Simulation summary

A Cl atom (in C3H7Cl2Si; bonded to Si; accepting an H bond from O; one of 2 alike) of the adsorbed product of the step O-H* + Si(nPr)Cl3 → O-Si(nPr)Cl2* + HCl on hydroxylated alpha-phase Al₂O₃ (0001) with 15.3 × 10¹⁴ bridging OH groups per cm² (surface concentration Γ = 0.73 nm⁻²) was studied in r²SCAN on r²SCAN+rVV10 geometries (remark: the product may have lower forms), where its Bader charge of Cl (ground state) equals -0.77 e, its Bader charge of Cl (with the core hole, counting its charge) equals 0.01 e and its adsorbate's gain of Bader electrons with the core hole (which overstates the charge transfer) equals 0.13.
the reaction Ir(CH3NC(CH2)NCH3)(CO)2* → Ir(CO)2* + CH3NC(CH2)NCH3* on Si-terminated IrSi(011) (axes b < a < c) was studied in rev-vdW-DF2 (remark: this method puts whole depositions too far uphill), where its reaction energy (each species adsorbed separately) equals -0.37 eV.